{"formula": "P4Te3", "sg": "R-3m", "case": "neutral Te on the P site (3-fold site), 28-atom cell", "xc": "DFT-LDA", "DOS within ~0.4 eV of EF [states/eV per atom]": 0.316}